Calculated properties

## β-Si3N4(0001) with 6.0 surface NH2 and 6.0 surface NH species per square nanometre, reaction N-H* + Co(iPr-amd)2 → N-Co(iPr-amd)* + HiPr-amd (first ligand exchange; iPr-amd = N,N'-diisopropylacetamidinato), surface supercell of 1.50 nm²
rev-vdW-DF2//r2SCAN+rVV10 results
remark: r2SCAN+rVV10 missed its lab check on barriers; a higher saddle may lie on the way
activation barrier relative to the adsorbed state: 0.74 eV
reverse barrier height with respect to the products in their adsorbed state: 0.14 eV
energetic span of the reaction path, desorption included (largest rise from any state to a later one): 1.43 eV